Simulation summary

compound & case & theory & eQV_zz/h (⁶⁷Zn) [MHz] & net unpaired spin inside the atomic Voronoi polyhedron [electrons] \\
\hline
wurtzite zinc oxide & V$_\text{O}$-Ag$_\text{Zn}$ associate, charge +2, spin 1/2, about Cs symmetry, nucleus: Zn with 4 O at 1.96 to 2.01 Å, 3.28 Å from the atom with the most spin, mean of 2 alike & r²SCAN on HSE06 geometries & 6.44 & 0.004 \\